{"compound": "Ir(111) carrying 0.25 ML fcc-site O in a (2×2) overlayer, with 15.7 F atoms per nm² adsorbed", "system": "removal of one surface atom as IrF6(g), surface unit cell of 1.02 nm²", "method": "r2SCAN+rVV10", "remark": "not checked against measurements; a rebuilt layer, which a real surface needn't reach; an upper bound", "ΔE_rem (minimum over sites found, any ligands supplied by the surface) [eV]": 3.16}
{"compound": "initially clean Si(111)-(2×2) adatom–rest-atom surface after adsorption of 10.4 F atoms per nm²", "system": "removal of one surface atom as SiF2(g), surface unit cell of 1.53 nm²", "method": "r2SCAN+rVV10", "remark": "not checked against measurements; a rebuilt layer, which a real surface needn't reach; an upper bound", "ΔE_rem (minimum over sites found, any ligands supplied by the surface) [eV]": 2.39}
{"compound": "initially bare 4H-SiC(11-20) after adsorption of 7.5 HCl per nm²", "system": "removal of one surface atom as SiCl4(g), surface unit cell of 1.07 nm²", "method": "r2SCAN+rVV10", "remark": "not checked against measurements; an upper bound", "ΔE_rem (minimum over sites found, any ligands supplied by the surface) [eV]": 9.48}
{"compound": "S-covered Nb(110) at a coverage of 3.3 S atoms/nm², starting from the clean surface", "system": "removal of one surface atom as Nb(g), surface unit cell of 0.92 nm²", "method": "r2SCAN+rVV10", "remark": "not checked against measurements; an upper bound", "ΔE_rem (minimum over sites found, any ligands supplied by the surface) [eV]": 7.98}
{"compound": "Ge(110), with one H on each top Ge atom, after replacing 0.7 H per nm² by Br", "system": "removal of one surface atom as GeBr(g), 1.36 nm² cell", "method": "r2SCAN+rVV10", "remark": "not checked against measurements; an upper bound", "ΔE_rem (minimum over sites found, any ligands supplied by the surface) [eV]": 4.67}
{"compound": "rearranged form of amorphous HfO2 with F, after adsorbing 6.7 HF per nm²", "system": "removal of one surface atom as HfF4(g), 1.20 nm² cell", "method": "RPBE//r2SCAN+rVV10", "remark": "not checked against measurements; a rebuilt layer, which a real surface needn't reach; an upper bound; one patch of a glass that a learned potential made", "ΔE_rem (minimum over sites found, any ligands supplied by the surface) [eV]": 0.94}
{"compound": "restructured amorphous SiO2 surface bearing free OH groups following uptake of 4.1 HF per nm²", "system": "removal of one surface atom as SiF4(g), surface unit cell of 1.45 nm²", "method": "rev-vdW-DF2//r2SCAN+rVV10", "remark": "not checked against measurements; a rebuilt layer, which a real surface needn't reach; an upper bound; one patch of a glass that a learned potential made", "ΔE_rem (minimum over sites found, any ligands supplied by the surface) [eV]": 5.82}
{"compound": "HCl-adsorbed anatase TiO2(101) (7.8 HCl/nm², initially bare)", "system": "removal of one surface atom as H2O(g), surface unit cell of 1.16 nm²", "method": "rev-vdW-DF2//r2SCAN+rVV10", "remark": "not checked against measurements; a rebuilt layer, which a real surface needn't reach; an upper bound", "ΔE_rem (minimum over sites found, any ligands supplied by the surface) [eV]": 0.59}
{"compound": "asymmetric-dimer Si0.5Ge0.5(100)-p(2×2) dosed from the pristine state to 9.8 adsorbed H per nm²", "system": "removal of one surface atom as GeH4(g), surface unit cell of 1.23 nm²", "method": "r2SCAN+rVV10", "remark": "not checked against measurements; a rebuilt layer, which a real surface needn't reach; an upper bound; one random arrangement of the alloy", "ΔE_rem (minimum over sites found, any ligands supplied by the surface) [eV]": 3.59}
{"compound": "hydroxylated, reconstructed tetragonal SrTiO3(001) with a SrO termination, twofold Sr-bridging OH and lattice OH, after adsorbing 1.7 HCl per nm²", "system": "removal of one surface atom as H2O(g), surface unit cell of 1.21 nm²", "method": "r2SCAN+rVV10", "remark": "not checked against measurements; a rebuilt layer, which a real surface needn't reach; an upper bound", "ΔE_rem (minimum over sites found, any ligands supplied by the surface) [eV]": 1.02}
{"compound": "F-covered Ag(111) at a coverage of 1.2 F atoms/nm², starting from the clean surface", "system": "removal of one surface atom as Ag(g), surface unit cell of 0.86 nm²", "method": "rev-vdW-DF2//r2SCAN+rVV10", "remark": "not checked against measurements; an upper bound", "ΔE_rem (minimum over sites found, any ligands supplied by the surface) [eV]": 3.27}
{"compound": "(111) surface of CoSi2, terminated by a Si-Co-Si trilayer and initially bare, after adsorbing 0.9 O per square nanometre", "system": "removal of one surface atom as SiO(g), surface unit cell of 1.10 nm²", "method": "RPBE//r2SCAN+rVV10", "remark": "not checked against measurements; an upper bound", "ΔE_rem (minimum over sites found, any ligands supplied by the surface) [eV]": 2.33}